Computed values

Calculations on Sc2PSb (P6_3/mmc) with TM yield a mean density of states in a window of roughly ±0.2 eV centred on EF of 0.420 states/eV per atom.